Simulation summary

When a titanium-for-aluminum substitution paired with an oxygen-for-nitrogen substitution (Ti_{Al}–O_{N}) in AlN (aluminium nitride) (charge -1, spin 3/2, about C1 symmetry, nucleus: Al with 1 O at 1.80 Å and 3 N at 1.86 to 1.88 Å, 3.21 Å from the atom with the most spin) is calculated with HSE06, the ²⁷Al CQ is 6.88 MHz, the quadrupole asymmetry parameter is 0.59, the site spin magnetisation (Voronoi-cell integration) is 0.012 electrons, the integrated s spin density inside the atomic PAW sphere is 0.003 electrons, the p contribution to the site's PAW-sphere spin magnetisation is 0.003 electrons and the d-orbital spin population in the atom's PAW sphere is 0.002 electrons. We ran HSE06 on a rhenium-for-aluminum substitution (Re_{Al}) in α-aluminum(III) oxide (charge -1, spin 1/2, about C1 symmetry, nucleus: Al with 6 O at 1.81 to 2.00 Å, 3.28 Å from the atom with the most spin) and found that its ²⁷Al CQ is -4.06 MHz, its quadrupole asymmetry parameter is 0.67, its site spin magnetisation (Voronoi-cell integration) is 0.003 electrons, its integrated s spin density inside the atomic PAW sphere is 0.001 electrons, its p contribution to the site's PAW-sphere spin magnetisation is 0.001 electrons and its d-orbital spin population in the atom's PAW sphere is 0.001 electrons.